Calculated properties

compound & symmetry & system & method & remark & result \\
\hline
polar dissociation of an isolated IrHF molecule to IrF⁺ and H⁻ by electron impact & - & - & ωB97M-V//ωB97X-D3(BJ) & not checked against measurements; a ground state's spin is unsure & reaction threshold energy from thermochemistry at 0 K 11.42 eV \\
*Al(CH₃)₂Cl + *TaBr₅ → *Al(CH₃)₂BrCl + *TaBr₄ on Al-terminated Al₃Ta(110) & - & - & harmonic transition-state theory on optB88-vdW//rev-vdW-DF2 & the same calculation in rev-vdW-DF2 missed its lab check on barriers; further bonds break past the saddle & log10 of the forward rate constant in site⁻¹ s⁻¹ at 200 °C and unit coverages 3.8; log10 of the forward rate constant in site⁻¹ s⁻¹ at 300 °C and unit coverages 5.3; log10 of the forward rate constant in site⁻¹ s⁻¹ at 400 °C and unit coverages 6.3; log10 of the reverse rate coefficient in s⁻¹ per surface site at 300 °C, for unit coverages of the reacting species -4.3 \\
MoOCl₂ bound to the (001) face of β-Mo₂N terminated by both molybdenum and nitrogen & - & - & rev-vdW-DF2 & this method missed its lab check on binding energies; some starts fell apart, so it may be short-lived & harmonic ΔG_ads at 200 °C, 10 Pa -3.49 eV; harmonic ΔG_ads at 300 °C, 10 Pa -3.19 eV; harmonic ΔG_ads at 400 °C, 10 Pa -2.88 eV \\
amorphous In-Zn oxide (In:Zn = 1:1) & - & O atom (neighbours In at 2.14 Å (which has 6 O), In at 2.16 Å (6 O), In at 2.17 Å (6 O); 3.02 Å from the defect) at interstitial H (charge -1; as H on metal; nearest metals Zn at 1.7 Å, In at 1.8 Å, In at 3.1 Å, Zn at 3.1 Å and In at 3.3 Å) & HSE06 on r2SCAN geometries & such values missed their lab check; a learned potential made the glass; usually not the lowest form at this charge; includes a lasting rearrangement of the glass & NQCC C_Q for ¹⁷O 3.75 MHz; quadrupolar asymmetry parameter ηQ 0.66 \\
Sr and Ge co-doped wurtzite GaN (8.33% and 8.33% of cation sites, respectively) & - & zero stress, one Ga₄₀Sr₄Ge₄N₄₈ special quasirandom structure (SQS) & r2SCAN+rVV10 & not checked against measurements & vL along c at constant D 7.46 km/s \\
gas-phase dissociative electron attachment e⁻ + PtMe → Pt + CH3⁻ & - & - & PBE0-D3(BJ)//ωB97X-D3(BJ) & not checked against measurements; a ground state's spin is unsure & reaction threshold energy from thermochemistry at 0 K 3.04 eV \\
gas-phase reaction SiH3(SMe) → SiH2 + MeSH & - & - & ωB97M-V//PBE0-D3(BJ) & not checked against measurements & reaction enthalpy at 298 K 272.7 kJ mol⁻¹; free energy change ΔG for the reaction at 298 K, 1 bar 228 kJ mol⁻¹; free energy change ΔG for the reaction at 500 K, 1 bar 197 kJ mol⁻¹; free energy change ΔG for the reaction at 700 K, 1 bar 167 kJ mol⁻¹ \\
supported Co_2 cluster on bare InP(110) & - & most stable structure found, including reactions with the surface & r2SCAN+rVV10 & this method missed its lab check; an atom lies within the surface; it reacts with the surface, and a lower structure may well be missing & binding energy per atom relative to isolated adatoms (positive = bound) 0.78 eV; average binding energy per atom of the supported cluster, free-atom reference (positive = bound) 3.74 eV \\
Ru at a Σ = 13 (510)[001] symmetric tilt GB in face-centred cubic Cu & - & solute concentration at the boundary of 1 atom/0.98 nm² & DFT-PBEsol & only its sign in r2SCAN was checked against measurements & change in ideal work of separation per segregant atom, Rice-Wang thermodynamic model, segregant at its most favourable site on either fracture surface (negative if embrittling) 0.15 eV \\
dissociation of adsorbed Ru(cyclo[CH₂CHCHCHCHCH]) into Ru* and cyclo[CH₂CHCHCHCHCH]* on Ru(101̄5) & - & - & RPBE//rev-vdW-DF2 & this method puts whole depositions too far uphill & energy of reaction with all species adsorbed separately 0.06 eV \\
monoclinic hafnia & P2₁/c & C substitutional on O paired with a F substitutional on O, charge +2, spin 1/2, on the O site with 3 Hf at a mean 2.08 Å and the O site with 3 Hf at a mean 2.08 Å, about C1 symmetry, nucleus: O with 4 Hf at 2.09 to 2.23 Å, 2.68 Å from the atom with the most spin & r2SCAN on HSE06 geometries & in a test radical the isotropic part was over 25% off the all-electron value & isotropic part of the ¹⁷O hyperfine tensor -6.89 MHz; anisotropic ¹⁷O hyperfine coupling constant b (A∥ = a + 2b) -2.33 MHz \\
amorphous 5:1:3 indium-gallium-zinc oxide & - & O atom (bonded to 2 In and 2 Zn at 1.99 to 2.29 Å), sample 3, generated by quenching, no defect introduced & HSE06 on r2SCAN geometries & such values missed their lab check; a learned potential made the glass & NQCC C_Q for ¹⁷O 2.35 MHz \\